Computed values

Q: What does DFT-r2SCAN give for SrZn2AlGe (space group #44)?
A: The nearest neighbours (Zn–Ge) is 2.55 Å, the nearest neighbours (Zn–Zn) is 2.55 Å, the nearest neighbours (Zn–Al) is 2.59 Å and the nearest neighbours (Sr–Ge) is 3.24 Å.

Q: What does DFT-r2SCAN give for EuMgCdAs2 (space group #156)?
A: The nearest neighbours (Mg–As) is 2.69 Å, the nearest neighbours (Cd–As) is 2.70 Å and the nearest neighbours (Eu–As) is 3.12 Å.